DFT results

- CdI2-type magnesium dibromide, 2D slab, 2L: PBE+D3(BJ) mean distance to the nearest neighbour 2.672 Å, height between the outermost atoms 9.325 Å, mean spacing of the layers 6.296 Å
- CuIn2 (space group C2/m), (010) surface, 8.9 Å film: PBE mean distance to the nearest neighbour 2.644 Å, distance between the film's outermost nuclei 7.211 Å, shortest distance between two atoms 2.572 Å
- NbTiHfN3 (110) (space group I4mm), d_slab = 4.4 Å: PBEsol mean distance to the nearest neighbour 2.107 Å, distance between the film's outermost nuclei 2.445 Å, shortest distance between two atoms 2.091 Å
- α-quartz germanium(IV) oxide (0001) (space group P3_221), d_slab = 7.6 Å: PBEsol mean distance to the nearest neighbour 1.759 Å, distance between the film's outermost nuclei 5.556 Å, shortest distance between two atoms 1.729 Å
- ferroelectric lithium metatantalate (11-20) (space group R3c), d_slab = 5.1 Å: PBEsol mean distance to the nearest neighbour 1.861 Å, distance between the film's outermost nuclei 4.753 Å, shortest distance between two atoms 1.803 Å
- potassium lutetium tetrafluoride (11-20) (space group R-3m), d_slab = 3.9 Å: PBEsol mean distance to the nearest neighbour 2.182 Å, distance between the film's outermost nuclei 2.557 Å, shortest distance between two atoms 2.087 Å
- TiTaSi4 (space group F222), (110) surface, 4.2 Å film: PBE mean distance to the nearest neighbour 2.514 Å, distance between the film's outermost nuclei 2.342 Å, shortest distance between two atoms 2.482 Å
- NaLaAg2Zn2 (space group Cm), (010) surface, 7.0 Å film: PBEsol mean distance to the nearest neighbour 2.731 Å, distance between the film's outermost nuclei 4.816 Å, shortest distance between two atoms 2.505 Å